At the WC level, a (010) film of MgCdHgS3 (about 8 Å thick ({100} on the underlying tetragonal axes)) shows a valence band maximum below the vacuum level of 5.76 eV.